Simulation summary

Within rev-vdW-DF2//r2SCAN+rVV10, the reaction Mo(CO)6 → Mo(CO)5* + CO* at a full inhibitor layer of 1,3-dimethylimidazol-2-ylidene (bound by IMe → C5H7N2* + ½ H2; 3.4 per nm²) on bare (100) face of TiN (1.78 nm² cell) (remark: not checked against measurements; an unconfirmed saddle; its electronic state is in doubt; the adsorbed precursor is ionized, so this holds only at about one per cell) is found to have an activation barrier from the adsorbed state of 0.71 eV.